Compound  Symmetry  Case  Theory  Remark  Result
orthorhombic Y<sub>2</sub>SiGe<sub>3</sub>  C222<sub>1</sub>  -  DFT (r2SCAN)  -  density of states within about 0.4 eV of the Fermi level 0.341 states/eV per atom; highest zone-centre vibration of the computed cell 336.4 cm⁻¹; energy of mixing from YSi2 and YGe2 in the I41/amd structure 13.62 meV/atom
KCa4Sb3  P4/mmm  -  hybrid DFT (HSE06)  -  lowest optical phonon at the zone centre (negative if imaginary) -38.21 cm⁻¹
tetragonal NiAg<sub>4</sub>Al<sub>5</sub>  P4/mmm  -  DFT (r2SCAN)  -  volume 15 Å³/atom
orthorhombic NbMo<sub>5</sub>PtCu  Pmm2  -  PET-MAD-S 1.6 (machine-learned potential)  -  energy of formation 0.0 eV/atom
monoclinic Sc<sub>4</sub>PAsBi<sub>2</sub>  P2/m  +5.4% shear strain between [010] and [001]  DFT (r2SCAN)  without LO-TO splitting  top optical phonon 290 cm-1
tetragonal TaAgAl  I4mm  -  hybrid DFT (HSE06)  -  volume 17 Å³/atom
orthorhombic Ti<sub>2</sub>TaSi<sub>6</sub>  C222  -  PBEsol+DMFT  -  theoretical band gap 0.0 eV
cubic Mn<sub>8</sub>CN  Fm-3m  -  DFT (PBEsol)  doubtful  energy of formation -0.2 eV/atom